Q: What does HSE06 ΔSCF give for a Zr atom (bonded to 6 O at 2.07 to 2.61 Å; 2.2 Å from the defect's centre; 1.6 Å into the amorphous ZrO2 from the interface) at an O vacancy (charge +1; spin moment 1 μB; 1.8 Å into the amorphous ZrO2 from the interface) in a stack of non-crystalline ZrO2 layer over a non-crystalline Al2O3 underlayer (remark: atoms' shifts narrowly missed their lab check; one small model of the interface; the mean of any spin-split line)?
A: The core-level Zr 3d binding-energy shift (relative to the mean line inside the amorphous ZrO2 without the defect) is -1.04 eV.